Within optB88-vdW//rev-vdW-DF2, the loss of one H atom from adsorbed COOH to the Co/Si-terminated CoSi(100) surface, leaving CO₂* and H* (remark: not checked against measurements) is found to have a reaction energy (each species adsorbed separately) of 0.18 eV.